Simulation summary

1. Cu2SnSeS2 (space group Cmc2_1): r²SCAN first moment of the normalized copper partial phonon density of states 112 cm-1, first moment of the normalized tin partial phonon density of states 132 cm-1, first moment of the normalized selenium partial phonon density of states 144 cm-1, first moment of the normalized sulfur partial phonon density of states 259 cm-1
2. Zr3O (space group R-3c): r²SCAN first moment of the normalized zirconium partial phonon density of states 170 cm-1, first moment of the normalized oxygen partial phonon density of states 411 cm-1